Simulation summary

Formula	Symmetry	System	Theory	Remark	ΔE_f [eV]
2H-WSe2	P63/mmc, No. 194	neutral selenium-site vacancy (VSe), supercell size: 24 atoms, chemical potential limit: W-rich	SevenNet-0+D3(BJ) (machine-learned potential)	-	2.18
Cu2Cd3Sn3O8	C2, No. 5	neutral cadmium on the tin site (CdSn) (site 1 of 2), 32-atom simulation cell, with respect to the elemental phases	r²SCAN+D3(BJ)-ATM	doubtful: it includes the strain energy of another functional's geometry	1.22